DFT results

compound; system; theory; remark; log10 of the equilibrium site occupancy (fraction of sites) by the intact molecule at 250 °C, neglecting reactions
bare TiN(100); "(1,3-cyclohexadiene)(p-cymene)ruthenium adsorbed on a full inhibitor layer of bis(dimethylamino)dimethylsilane (bound by SiMe2(NMe2)2 → SiC4H12N* + C2H6N*; 1.1 per nm²), 1.78 nm² cell, gas at 10 Pa"; transition-state theory on optB88-vdW//r2SCAN+rVV10; "not checked against measurements; with estimated vibrations"; -6.1